Computed values

## α-quartz SiO2 in P3221, C on O's site next to a vacancy of O
PBE0 results
remark: C_O–v_O(-1) has rearranged away from the named sites; C_O–v_O(-2) has rearranged away from the named sites
transition level above valence band (-1/-2): 6.65 eV